Calculations on CaMoSbO6 in C2/c (at 300 K) with r²SCAN+U yield an upper cut-off frequency enclosing 50% of the integrated spectral thermal conductivity κ(ω) of 63 cm-1 and an upper cut-off frequency enclosing 90% of the integrated spectral thermal conductivity κ(ω) of 213 cm-1.
Calculations on valence-band holes in matlockite-type BaClF with HSE06 + SOC yield a maximum S²σ/τ at 300 K of 9.6 ×10¹⁰ W/(m K² s), a maximum S²σ/τ at 600 K of 22 ×10¹⁰ W/(m K² s) and a maximum S²σ/τ at 900 K of 27 ×10¹⁰ W/(m K² s).
Calculations on Ta2S in Pbcm (at 600 K) with r²SCAN yield a cubic anharmonicity of the forces at classical thermal amplitudes as a percentage of the harmonic term of 19, a percentage share of four-phonon interactions in the scattering of heat-conducting phonons of 6 and a coherences' conductivity κ_C as a percentage of total lattice thermal conductivity of 4.
With r²SCAN + SOC, we obtain for electrons in Sr2CaP2 in Cmc21 a thermoelectric power at 900 K and a carrier density of 1e+18 cm⁻³ of -592 uV/K, a thermoelectric power at 900 K and a carrier density of 1e+19 cm⁻³ of -396 uV/K, a thermoelectric power at 900 K and a carrier density of 1e+20 cm⁻³ of -219 uV/K and a thermoelectric power at 900 K and a carrier density of 1e+21 cm⁻³ of -104 uV/K.
With r²SCAN and r²SCAN+rVV10, we obtain for Pt2SnO6 in C2/m an ε(0) of 9.6.
With r²SCAN+rVV10, we obtain for Sc4Te5Se in C2/m (600 K) a median MFP of heat-carrying phonons of 13 nm, a median group velocity of heat-carrying phonons of 1.7 km s⁻¹ and a median phonon lifetime (heat-carrying modes) of 7.6 ps.
Calculations on Ag3Ga2AlSe6 in I-4 with r²SCAN yield an elastic compliance sum S11 + S12 at 0 K of 19.4 1/TPa, a 0 K compliance matrix element S13 of -14.4 1/TPa and a 0 K compliance matrix element S33 of 36.6 1/TPa.
With r²SCAN+rVV10 and r²SCAN, we obtain for ZnSnSbP in Cc a square of the largest thickness-shear coupling factor k of 0.1 %, a largest effective e_31 of a substrate-clamped film of 0.11 C m⁻² and a max. energy harvesting FoM of 0.1 GPa.
With r²SCAN, we obtain for Sr2Mg3H10 in C2/m an enthalpy of formation of -0.44 eV per atom.
Calculations on holes in MgIn2GeN4 in I-42m with HSE06 + SOC yield a thermoelectric power at 300 K and a carrier density of 1e+18 cm⁻³ of 586 uV/K, a thermoelectric power at 300 K and a carrier density of 1e+19 cm⁻³ of 389 uV/K, a thermoelectric power at 300 K and a carrier density of 1e+20 cm⁻³ of 204 uV/K and a thermoelectric power at 300 K and a carrier density of 1e+21 cm⁻³ of 95 uV/K.
With HSE06 + SOC, we obtain for negative charge carriers (e⁻) in Cu2InAlSe4 in I-42m a max. power factor/τ (Seebeck magnitude ≥ 100 μV/K, T = 600 K) of 3.9 ×10¹⁰ W/(m K² s) and a max. power factor/τ (Seebeck magnitude ≥ 100 μV/K, T = 900 K) of 8.7 ×10¹⁰ W/(m K² s).
Calculations on RbNa(NH2)2 in Pnma with r²SCAN+rVV10 yield a mean force-constant self-term for Rb of 34 N/m, a mean force-constant self-term for Na of 65 N/m, a mean force-constant self-term for N of 479 N/m and a mean force-constant self-term for H of 242 N/m.